DFT results

compound; space group; system; theory; remark; result; expt.
VScSi2; Pmn2_1; neutral antisite vanadium on the silicon sublattice (next to 4 Sc, 2 Si and 3 V), cell size N_atoms = 32; DFT (PBE); -; "mean outward shift of the defect site's first shell of neighbours 0.016 Å; largest shift of a host atom 0.212 Å"; -
Hf3CN2; P-3m1; (10-10) face, film thickness 5.6 Å; DFT (PBE); -; density of states within about 0.2 eV of the Fermi level 0.497 states/eV per atom; -
ZrTiSrBaO6; F-43m; nitrogen-for-oxygen substitution (N_O), x_N = 8.33%; DFT (PBEsol); doubtful; largest spin moment on one atom 0.458 μB; -
TiO2(B); -; (001) face, film thickness 18.8 Å; DFT (PBEsol); -; electron affinity 4.44 eV; TiO2 (phase not stated): electron affinity 3.9 eV